First-principles data

At the evGW0@r²SCAN level, rhombohedral K₄ZnP₂ (R-3m) shows a calculated bandgap of 2.34 eV.